crystal; space group; method; ρ_calc [g cm⁻³]; average nearest-neighbor distance ⟨d_NN⟩ [Å]; lattice parameter a [Å]; lattice constant c [Å]; mean interatomic distance between strontium and its 8 nearest neighbouring atoms [Å]; mean interatomic distance between barium and its 8 nearest neighbouring atoms [Å]
BaSrHfSnO6; I-4, #82; GGA-PBEsol; 7.432; 2.193; 5.781; 8.265; 2.772; 2.830